Li2BeNb4O8 (R-3m); r2SCAN meta-GGA; shear modulus 113 GPa; Young's modulus 279 GPa
ZnNi2SeO6 (R-3); r2SCAN+U; shear modulus 60.4 GPa; Young's modulus 158 GPa
Ba3ThTl2Pb6 (No. 164); r2SCAN+rVV10; shear modulus 18 GPa; Young's modulus 47 GPa
ScTe3 (Cmcm); r2SCAN+rVV10; shear modulus 22 GPa; Young's modulus 58 GPa